Q: What does ωB97X-D3(BJ) give for gaseous Mn(MeCp)⁻ (sextet, anion of: (methylcyclopentadienyl)manganese)?
A: The center-to-ligand d_min(Mn–C) is 2.750 angstrom and the max. central atom-ligand distance d(Mn-C) is 2.770 angstrom.

Task: estimate the ωB97X-D3(BJ) result for gaseous MnMe(CO)2⁻ (quartet, anion of: dicarbonyl(methyl)manganese).
Answer: center-to-ligand d_min(Mn–C) 1.923 angstrom, max. central atom-ligand distance d(Mn-C) 2.111 angstrom, smallest C–Mn–C bond angle 74 deg and largest angle subtended at Mn by two C atoms 143 deg

Task: estimate the ωB97X-D3(BJ) result for gaseous MnMe(CO) (name: carbonyl(methyl)manganese) (remark: a structure keeps a stray imaginary mode).
Answer: center-to-ligand d_min(Mn–C) 1.954 angstrom, max. central atom-ligand distance d(Mn-C) 2.061 angstrom and C-Mn-C bond angle 179 deg

Q: What does ωB97X-D3(BJ) give for gaseous Mn(CO)3 (name: tricarbonylmanganese)?
A: The center-to-ligand d_min(Mn–C) is 1.887 angstrom, the max. central atom-ligand distance d(Mn-C) is 1.963 angstrom, the smallest C–Mn–C bond angle is 100 deg and the largest angle subtended at Mn by two C atoms is 160 deg.

Task: estimate the PBE0-D3(BJ) result for gaseous MnCp(vtms)(CO)2 (vtms: vinyltrimethylsilane).
Answer: shortest Mn-C distance, centre to ligand 1.763 angstrom, r_max(Mn–C), central atom to ligand 2.158 angstrom, intrinsic atomic orbital partial charge on the central manganese 0.65 e and net atomic charge of the central manganese atom by Bader partitioning 0.95 e